Simulation summary

Within HSE06, In1 Sr1 (R3̄m) (started as R-3m) is found to have a bulk modulus B0 of 22 GPa. C2 Ge2 Ta3 Ti1 (P3m1) was studied in PBEsol, where its bulk modulus B0 equals 207 GPa.